{"compound": "guanajuatite (Bi2Se3)", "method": "r2SCAN+D3", "magnetization M [μB/atom]": 0.00}
{"compound": "Fe24K12O41", "space_group": "P2/m", "method": "r2SCAN+U", "remark": "the magnetic order is undecided", "magnetization M [μB/atom]": 0.23}
{"compound": "Mn2O8V3", "space_group": "R-3m", "method": "r²SCAN", "remark": "the magnetic order is undecided", "magnetization M [μB/atom]": 0.00}
{"compound": "In2S4Zn", "space_group": "Cmcm", "method": "GGA-PBE", "magnetization M [μB/atom]": 0.00}